Calculated properties

Y2Se2Te (Immm) was studied in PET-OMAD-S (machine-learned potential), where its polycrystalline shear modulus in the Voigt-Reuss-Hill approximation equals 23.34 GPa, its Hill-averaged Young's modulus equals 58.77 GPa, its Poisson's ratio (Voigt–Reuss–Hill average) equals 0.259, its polycrystalline longitudinal sound velocity equals 3.784 km s⁻¹, its transverse elastic wave velocity in the polycrystal equals 2.158 km s⁻¹ and its θ$_{D}$^el equals 228.0 K.
monoclinic V$_{2}$WSi$_{5}$Ge (C2) was studied in MACE-MPA-0 (machine-learned potential), where its polycrystalline shear modulus in the Voigt-Reuss-Hill approximation equals 155.8 GPa, its Hill-averaged Young's modulus equals 381.2 GPa, its ω$_{max}$(Γ) of the simulation cell equals 418.7 cm⁻¹, its ΔE$_{mix}$ vs. C222 V$_{2}$WSi$_{6}$ and C222 V$_{2}$WGe$_{6}$ equals 21.32 meV/atom, its Poisson's ratio (Voigt–Reuss–Hill average) equals 0.224 and its polycrystalline longitudinal sound velocity equals 7.920 km s⁻¹.
Within PET-OMat-S (machine-learned potential), triclinic ordered Al$_{0.25}$Ga$_{0.75}$P$_{0.25}$As$_{0.5}$Sb$_{0.25}$ (P1) is found to have a polycrystalline shear modulus in the Voigt-Reuss-Hill approximation of 38.08 GPa, a Hill-averaged Young's modulus of 94.18 GPa, an ω$_{max}$(Γ) of the simulation cell of 380.4 cm⁻¹, a ΔE$_{mix}$ vs. I$\bar{4}$ Ga$_{4}$PAs$_{2}$Sb and I$\bar{4}$ Al$_{4}$PAs$_{2}$Sb of 0.601 meV/atom, a Poisson's ratio (Voigt–Reuss–Hill average) of 0.236 and a Vickers hardness (empirical model) of 5.751 GPa.
Within SevenNet-l3i5 (machine-learned potential), Cu4Tl3InTe8 (C2) is found to have a polycrystalline shear modulus in the Voigt-Reuss-Hill approximation of 12.81 GPa, a Hill-averaged Young's modulus of 35.01 GPa, an ω$_{max}$(Γ) of the simulation cell of 165.0 cm⁻¹, a ΔE$_{mix}$ vs. I$\bar{4}$2d CuInTe$_{2}$ and I$\bar{4}$2d CuTlTe$_{2}$ of -1.804 meV/atom, a Poisson's ratio (Voigt–Reuss–Hill average) of 0.367 and a polycrystalline longitudinal sound velocity of 3.061 km s⁻¹.
Within PET-OMat-S (machine-learned potential), tetragonal W$_{8}$Cr (I4/mmm) is found to have a polycrystalline shear modulus in the Voigt-Reuss-Hill approximation of 134.3 GPa, a Hill-averaged Young's modulus of 348.2 GPa, a stiffness matrix element C11 of 472.2 GPa, a stiffness matrix element C12 of 191.9 GPa, a stiffness matrix element C13 of 191.1 GPa and a stiffness matrix element C33 of 473.7 GPa.
Within PET-MAD-S 1.6 (machine-learned potential), tetragonal ordered Hf$_{0.2}$Ti$_{0.8}$C (I4/mmm) is found to have a polycrystalline shear modulus in the Voigt-Reuss-Hill approximation of 175.2 GPa, a Hill-averaged Young's modulus of 420.2 GPa, a stiffness matrix element C11 of 466.4 GPa, a stiffness matrix element C12 of 130.8 GPa, a stiffness matrix element C13 of 102.7 GPa and a stiffness matrix element C33 of 491.8 GPa.
Within PET-OMAD-S (machine-learned potential), hexagonal RuAl$_{6}$Si$_{2}$ (P$\bar{6}$2m) is found to have a polycrystalline shear modulus in the Voigt-Reuss-Hill approximation of 36.86 GPa, a Hill-averaged Young's modulus of 98.62 GPa, a stiffness matrix element C11 of 178.6 GPa, a stiffness matrix element C12 of 78.54 GPa, a stiffness matrix element C13 of 68.86 GPa and a stiffness matrix element C33 of 133.3 GPa.
ZrGeO4 (P4/nbm) was studied in HSE, where its polycrystalline shear modulus in the Voigt-Reuss-Hill approximation equals 89.81 GPa, its Hill-averaged Young's modulus equals 239.9 GPa, its Poisson's ratio (Voigt–Reuss–Hill average) equals 0.335, its polycrystalline longitudinal sound velocity equals 7.675 km s⁻¹, its transverse elastic wave velocity in the polycrystal equals 3.819 km s⁻¹ and its θ$_{D}$^el equals 587.5 K.
Within PET-OMat-S (machine-learned potential), orthorhombic ordered Hf$_{0.75}$Zr$_{0.25}$TiGe (Amm2) is found to have a polycrystalline shear modulus in the Voigt-Reuss-Hill approximation of 67.31 GPa, a Hill-averaged Young's modulus of 171.8 GPa, an ω$_{max}$(Γ) of the simulation cell of 311.6 cm⁻¹, a ΔE$_{mix}$ vs. I4/mmm HfTiGe and I4/mmm ZrTiGe of 0.706 meV/atom, a Poisson's ratio (Voigt–Reuss–Hill average) of 0.276 and a polycrystalline longitudinal sound velocity of 5.028 km s⁻¹.
orthorhombic Cd$_{2}$ZnS$_{2}$Se (Cmc2$_{1}$) was studied in Stillinger-Weber (force field), where its polycrystalline shear modulus in the Voigt-Reuss-Hill approximation equals 37.62 GPa, its Hill-averaged Young's modulus equals 94.78 GPa, its Poisson's ratio (Voigt–Reuss–Hill average) equals 0.260, its polycrystalline longitudinal sound velocity equals 4.825 km s⁻¹, its transverse elastic wave velocity in the polycrystal equals 2.749 km s⁻¹ and its θ$_{D}$^el equals 315.0 K.
Within DFT-LDA, tetragonal AgInTe$_{2}$ (I$\bar{4}$2d) is found to have a polycrystalline shear modulus in the Voigt-Reuss-Hill approximation of 15.04 GPa, a Hill-averaged Young's modulus of 41.18 GPa, a stiffness matrix element C11 of 64.67 GPa, a stiffness matrix element C12 of 47.39 GPa, a stiffness matrix element C13 of 46.20 GPa and a stiffness matrix element C33 of 64.45 GPa.
monoclinic La$_{8}$Bi$_{2}$AsP$_{3}$Te$_{2}$ (C2/m) was studied in PET-OMAD-S (machine-learned potential), where its polycrystalline shear modulus in the Voigt-Reuss-Hill approximation equals 22.44 GPa, its Hill-averaged Young's modulus equals 59.96 GPa, its ω$_{max}$(Γ) of the simulation cell equals 225.9 cm⁻¹, its ΔE$_{mix}$ vs. P2/m La$_{4}$BiAs$_{2}$Te and P2/m La$_{4}$BiP$_{2}$Te equals 0.860 meV/atom, its Poisson's ratio (Voigt–Reuss–Hill average) equals 0.336 and its polycrystalline longitudinal sound velocity equals 3.711 km s⁻¹.
tetragonal FeNi$_{2}$ (I4/mmm) was studied in EAM (force field), where its polycrystalline shear modulus in the Voigt-Reuss-Hill approximation equals 140.1 GPa, its Hill-averaged Young's modulus equals 359.7 GPa, its stiffness matrix element C11 equals 447.4 GPa, its stiffness matrix element C12 equals 106.0 GPa, its stiffness matrix element C13 equals 257.3 GPa and its stiffness matrix element C33 equals 393.6 GPa.
trigonal RbNaPtC$_{6}$N$_{6}$ (P312) was studied in GGA-PBEsol, where its polycrystalline shear modulus in the Voigt-Reuss-Hill approximation equals 7.15 GPa, its Hill-averaged Young's modulus equals 18.92 GPa, its ω$_{max}$(Γ) of the simulation cell equals 2259 cm⁻¹, its ΔE$_{mix}$ vs. P$\bar{3}$1m Na$_{2}$PtC$_{6}$N$_{6}$ and P$\bar{3}$1m Rb$_{2}$PtC$_{6}$N$_{6}$ equals 3.917 meV/atom, its Poisson's ratio (Voigt–Reuss–Hill average) equals 0.324 and its polycrystalline longitudinal sound velocity equals 3.269 km s⁻¹.
BaCaSnP2 (Cmc21) was studied in MACE-MPA-0 (machine-learned potential), where its polycrystalline shear modulus in the Voigt-Reuss-Hill approximation equals 19.67 GPa, its Hill-averaged Young's modulus equals 51.04 GPa, its ω$_{max}$(Γ) of the simulation cell equals 248.6 cm⁻¹, its Poisson's ratio (Voigt–Reuss–Hill average) equals 0.297, its polycrystalline longitudinal sound velocity equals 4.054 km s⁻¹ and its transverse elastic wave velocity in the polycrystal equals 2.178 km s⁻¹.
Within MACE-MPA-0 (machine-learned potential), rhombohedral CoPt$_{2}$Ni$_{2}$ (R3m) is found to have a polycrystalline shear modulus in the Voigt-Reuss-Hill approximation of 79.97 GPa, a Hill-averaged Young's modulus of 214.1 GPa, a stiffness matrix element C11 of 374.7 GPa, a stiffness matrix element C12 of 172.7 GPa, a stiffness matrix element C13 of 145.2 GPa and a stiffness matrix element C33 of 322.4 GPa.
rhombohedral ordered Ba$_{0.5}$Sr$_{0.25}$Ca$_{0.25}$ (R3m) was studied in SevenNet-l3i5 (machine-learned potential), where its polycrystalline shear modulus in the Voigt-Reuss-Hill approximation equals 5.88 GPa, its Hill-averaged Young's modulus equals 14.52 GPa, its stiffness matrix element C11 equals 16.71 GPa, its stiffness matrix element C12 equals 6.19 GPa, its stiffness matrix element C13 equals 3.59 GPa and its stiffness matrix element C33 equals 21.91 GPa.
TaCo2Ni (I-4m2) was studied in SevenNet-0 (machine-learned potential), where its polycrystalline shear modulus in the Voigt-Reuss-Hill approximation equals 49.14 GPa, its Hill-averaged Young's modulus equals 136.8 GPa, its stiffness matrix element C11 equals 256.0 GPa, its stiffness matrix element C12 equals 214.8 GPa, its stiffness matrix element C13 equals 176.0 GPa and its stiffness matrix element C33 equals 265.1 GPa.
orthorhombic Sc$_{2}$Se$_{2}$Te (Immm) was studied in HSE, where its polycrystalline shear modulus in the Voigt-Reuss-Hill approximation equals 29.96 GPa, its Hill-averaged Young's modulus equals 73.94 GPa, its Poisson's ratio (Voigt–Reuss–Hill average) equals 0.234, its polycrystalline longitudinal sound velocity equals 4.320 km s⁻¹, its transverse elastic wave velocity in the polycrystal equals 2.546 km s⁻¹ and its θ$_{D}$^el equals 280.1 K.
monoclinic Ca$_{6}$SeTe$_{5}$ (C2/m) was studied in GGA-PBEsol, where its polycrystalline shear modulus in the Voigt-Reuss-Hill approximation equals 26.53 GPa, its Hill-averaged Young's modulus equals 65.74 GPa, its Poisson's ratio (Voigt–Reuss–Hill average) equals 0.239, its polycrystalline longitudinal sound velocity equals 4.201 km s⁻¹, its transverse elastic wave velocity in the polycrystal equals 2.461 km s⁻¹ and its θ$_{D}$^el equals 260.8 K.
Within r²SCAN, hexagonal PbSe (P6$_{3}$/mmc) is found to have a polycrystalline shear modulus in the Voigt-Reuss-Hill approximation of 24.95 GPa, a Hill-averaged Young's modulus of 64.20 GPa, a stiffness matrix element C11 of 68.78 GPa, a stiffness matrix element C12 of 34.26 GPa, a stiffness matrix element C13 of 38.74 GPa and a stiffness matrix element C33 of 98.30 GPa. When PbSe (Fm-3m) is measured, the shear modulus is 25.4 GPa. When PbSe (rock salt, Fm-3m) is measured, the Young's modulus is 65.2 GPa (ultrasonic sound velocity).
NbSe2IBr (P-1) was studied in MACE-MPA-0+D3(BJ) (machine-learned potential), where its polycrystalline shear modulus in the Voigt-Reuss-Hill approximation equals 17.73 GPa, its Hill-averaged Young's modulus equals 45.44 GPa and its Poisson's ratio (Voigt–Reuss–Hill average) equals 0.281.
Within PET-OMAD-S (machine-learned potential), trigonal ordered Ba$_{0.5}$Sr$_{0.5}$CuSi (P$\bar{3}$m1) is found to have a polycrystalline shear modulus in the Voigt-Reuss-Hill approximation of 22.07 GPa, a Hill-averaged Young's modulus of 58.41 GPa, a stiffness matrix element C11 of 90.05 GPa, a stiffness matrix element C12 of 58.18 GPa, a stiffness matrix element C13 of 31.04 GPa and a stiffness matrix element C33 of 81.40 GPa.
Within SevenNet-l3i5 (machine-learned potential), MgAg2SiSe4 (I-42m) is found to have a polycrystalline shear modulus in the Voigt-Reuss-Hill approximation of 12.82 GPa, a Hill-averaged Young's modulus of 35.36 GPa, a stiffness matrix element C11 of 59.59 GPa, a stiffness matrix element C12 of 45.33 GPa, a stiffness matrix element C13 of 41.25 GPa and a stiffness matrix element C33 of 64.00 GPa.